Computed values

| Formula | Space group | Method | Mean imaginary dielectric constant ε₂ due to interband transitions at wavelengths of 800 to 2500 nm |
|---|---|---|---|
| Sc3PtIn3Sn2 | P-62m | r2SCAN | 17 |